We ran GGA-PBEsol on Mn2B2Si (space group #65) and found that its density of states within about 0.2 eV of the Fermi level is 0.527 states/eV per atom.
We ran HSE on ZnAuSb (space group #186) and found that its density of states within about 0.2 eV of the Fermi level is 0.290 states/eV per atom.